* HF/NiAl(110) with mixed Al/Ni termination: RPBE//rev-vdW-DF2 (remark: the same calculation in rev-vdW-DF2 missed its lab check) adsorption energy E_ads (negative = bound) -0.01 eV
* PF₃ adsorbed on CO-precovered Ru(0001) with 5.7 CO per nm², supercell area of 1.59 nm²: RPBE//rev-vdW-DF2 (remark: the same calculation in rev-vdW-DF2 missed its lab check on clean surfaces) adsorption energy E_ads (negative = bound) -0.67 eV